First-principles data

When (001)-oriented polar orthorhombic Hf0.5Zr0.5O2 (space group Pca2_1) between short-circuited (110)-oriented tungsten electrodes (8 cation planes thick, ordered alloy, bcc W strained to fit the film, abrupt single-domain model, polarization counted from cubic fluorite, with 1/6 O added for each outermost cation at its top interface, polarized toward the top interface, at the interface that the polarization points away from) is calculated with r2SCAN+rVV10 (remark: not checked against measurements), the interplanar distance from the film's interfacial cation layer to the nearest electrode plane is 2.80 Å, the corrugation of the electrode plane nearest the film is 0.23 Å, the Bader charge summed over the near half of the electrode, per interface area is 3.24 e/nm², the average net charge on the film's outermost oxygen atoms from Bader analysis is -1.25 e and the maximum O–cation rumpling at the film's termination (positive for O outward) is 1.49 Å.